According to DD-RSH-CAM, interstitial copper (Cu_i) in wurtzite BeO (remark: a lower state may be missing; the carriers may be the host's own; less sure for a partly filled d or f shell; a charge may not be stable; the host's gap may be too wide; this method missed its lab check) has a triple donor level (+3/+2) above Ev of 1.06 eV and a triple donor level (+3/+2) below Ec of 10.61 eV.
At the HSE06 level, sulfur replacing oxygen (S_O) in cubic Y2O3 [Ia-3, #206] (remark: the host's gap may be too narrow) shows a transition level (+4/+2) above Ev of 1.04 eV, a transition level (+4/+2) below Ec of 4.61 eV, a transition level (+2/0) above Ev of 1.73 eV and a transition level (+2/0) below Ec of 3.92 eV.
At the dielectric-dependent range-separated hybrid r2SCAN level, a vacancy of Mo in free-standing monolayer MoS2 (2H) under 4% biaxial tension (remark: such values missed their lab check) shows a donor level (+1/0) above Ev of 0.10 eV, a donor level (+1/0) below Ec of 1.66 eV, a charge-state transition energy E(+1/0) on the absolute vacuum scale of -6.26 eV, an acceptor level (0/-1) above Ev of 1.06 eV, an acceptor level (0/-1) below Ec of 0.70 eV and a charge-state transition energy E(0/-1) on the absolute vacuum scale of -5.31 eV.
At the DD-RSH-CAM level, carbon replacing gallium (C_Ga) in zinc-blende GaP [F-43m, #216] (remark: not converged with the cell's size; a charge may not be stable; this method missed its lab check) shows a double acceptor level (-1/-2) above Ev of 2.31 eV and a double acceptor level (-1/-2) below Ec of 0.00 eV.
At the r2SCAN level, the nitrogen-magnesium pair (N_O–Mg_Hf) in ordered Hf0.5Zr0.5O2 [Pc, #7] (ordered alloy, ground-state structure in each charge state) (remark: not checked against measurements) shows a triple donor level (+3/+2) above Ev of 0.57 eV, a pressure coefficient of the (+3/+2) transition level relative to the valence band maximum of -21 meV/GPa and a pressure coefficient of EC − ε(+3/+2) of 34 meV/GPa.
According to HSE06, gallium replacing magnesium (Ga_Mg) in tetragonal MgF2 (remark: the host's gap may be too narrow; this method missed its lab check) has a transition level (+1/-1) above Ev of 7.06 eV and a transition level (+1/-1) below Ec of 2.41 eV.
According to r2SCAN, the vacancy-carbon pair (V_Si–C_Si) in zinc-blende Si0.5Ge0.5 (ordered compound, not a random alloy, M_tot(q = 0) = 0 μB, M_tot(q = -1) = 1 μB) (remark: the same atoms are lower as another defect; the spin is unsure; this method missed its lab check) has an acceptor level (0/-1) above Ev of 0.27 eV and an acceptor level (0/-1) below Ec of 0.51 eV.
At the r2SCAN+rVV10 level, P_Se defect in a free-standing 1T-HfSe2 monolayer (remark: such values missed their lab check) shows a transition level (+1/-1) above Ev of -0.09 eV, a transition level (+1/-1) below Ec of 1.04 eV and a charge-state transition energy E(+1/-1) on the absolute vacuum scale of -5.99 eV.
At the r2SCAN+rVV10 with HSE06 band edges level, interstitial titanium (Ti_i) in rhombohedral Sb2Te3 (remark: an unsure finite-size correction; a lower state may be missing; spin-orbit coupling matters here, and is left out; less sure for a partly filled d or f shell; this method missed its lab check) shows a double donor level (+2/+1) above Ev of 0.42 eV and a double donor level (+2/+1) below Ec of 0.01 eV.
At the PBEsol on r2SCAN geometries level, an Be atom inserted into amorphous Si3N4 (averaged over cells with only the lowest-energy site of each counted) (remark: not checked against measurements; a learned potential made the glass; the guest binds to a flaw of the glass in some cells) shows a transition level (+2/0) above Ev of 1.36 eV.
At the r2SCAN+rVV10 level, CH3 on Se's site in free-standing monolayer 2H-WSe2 (remark: the same atoms are lower as another defect; such values missed their lab check) shows a donor level (+1/0) above Ev of 1.01 eV, a donor level (+1/0) below Ec of 0.69 eV, a charge-state transition energy E(+1/0) on the absolute vacuum scale of -4.33 eV, an acceptor level (0/-1) above Ev of 1.61 eV, an acceptor level (0/-1) below Ec of 0.09 eV and a charge-state transition energy E(0/-1) on the absolute vacuum scale of -3.74 eV.
According to DD-RSH-CAM, interstitial Ta in wurtzite GaN [P63mc] (remark: a lower state may be missing; spin-orbit coupling matters here, and is left out; less sure for a partly filled d or f shell; an unsure finite-size correction; the guest may have taken a host atom's site; this method missed its lab check) has a transition level (+5/+3) above Ev of 1.20 eV and a transition level (+5/+3) below Ec of 2.43 eV.